[r²SCAN] HfCuKS3 [Cmcm]: shear modulus = 29 GPa, Young's modulus = 72 GPa
[RPA, on RPBE's structures] Pd5HfGe (001) [P4/mmm]: adsorption energy of H in the RPA = -0.35 eV, adsorption energy of CO in the RPA = -0.57 eV, adsorption energy of H less that of CO in the RPA = 0.22 eV
[r²SCAN] Ga3Co4Ge (21-31) [R3]: adsorption energy of C by r2SCAN = 1.982 eV, adsorption energy of CH3 by r2SCAN = 0.51 eV, adsorption energy of C less that of CH3 by r2SCAN = 1.47 eV
[r²SCAN] BeHg3S4 [I-42m]: density = 6.84 g/cm³, energy above competing phases = 50 meV/atom, cohesive energy = 2.56 eV/atom
[r²SCAN] A15 Nb3Ge [Pm-3n]: density = 8.57 g/cm³, energy above competing phases = 50 meV/atom, cohesive energy = 6.11 eV/atom, states at Fermi level = 1.33 per eV per atom; vs measured: density = 8.47 g/cm³ (β-W type, X-ray density)
[r²SCAN] BiCd2AlO6 [P21/c]: bulk modulus = 177 GPa
[r²SCAN] face-centered cubic hafnium, without spin polarization: density = 13.27 g/cm³, cohesive energy = 6.34 eV/atom, states at Fermi level = 1.339 per eV per atom; vs measured: Hf (P63/mmc): density = 13.29 g/cm³; Hf (α, A3, P63/mmc): cohesive energy = 6.418 eV per atom (heat of sublimation at 298 K)
[HSE] TiLi2N2 [P-3m1]: computed least direct gap = 2.60 eV
[r²SCAN] KAsS2 [P1], without spin polarization: density = 2.56 g/cm³, cohesive energy = 3.16 eV/atom
[r²SCAN] TiGeO4 [Cmmm], (010) surface: surface energy = 0.81 J/m2
[r²SCAN] LaNi2ZnAl4 [Immm], (103) surface: adsorption energy of O by r2SCAN = -1.602 eV
[r²SCAN] ZnLiBO3 [Cc]: net magnetic moment = 0.00 μB/atom